formula & symmetry & system & functional & remark & result \\
\hline
C$_{4}$H$_{9}$NS$_{3}$ & P2$_{1}$2$_{1}$2$_{1}$ & - & r²SCAN+D3(BJ) & - & calculated smallest direct gap 1.838 eV \\
NbOBrI$_{2}$ & C2/m & -1% biaxial strain in the (010) plane & HSE06+D3(BJ) & - & calculated smallest direct gap 1.479 eV \\
Sc$_{2}$LiNaS$_{4}$ & P3m1 & at 4 GPa & GW (G0W0 from r²SCAN) & - & calculated smallest direct gap 4.037 eV \\
Mo$_{2}$MgCaN$_{6}$ & P1 & +2% biaxial strain in the (010) plane & PBEsol & doubtful: it relaxed to a cell whose proportions differ from the given one's by over 8% & calculated smallest direct gap 0.429 eV \\
BiAgSrBa & F$\bar{4}$3m & +2% biaxial strain in the (111) plane & HSE06 & - & calculated smallest direct gap 0.531 eV; energy relative to the unstrained cell 4.445 meV/atom; mean in-plane stress, positive in tension 1.049 GPa \\
Zn2In3AlO8 & R-3m & - & PBEsol & - & calculated smallest direct gap 1.634 eV \\
boron monosulfide (BS) & P$\bar{3}$m1 & - & r²SCAN+D3(BJ) & - & calculated smallest direct gap 3.449 eV \\
Cu$_{6}$PbWS$_{8}$ & F$\bar{4}$3m & - & CAM-B3LYP & - & calculated smallest direct gap 3.070 eV \\